{"compound": "partially Cl-substituted Ge(100)-(2×1):H (one H per dimer atom, 3.1 H nm⁻² exchanged for Cl)", "system": "1.28 nm² supercell", "method": "HSE06//r2SCAN+rVV10", "remark": "r2SCAN+rVV10 missed its lab check on level shifts", "vacuum-level shift ΔE_vac from the unmodified surface, with the slab-interior potential as reference [eV]": 1.09}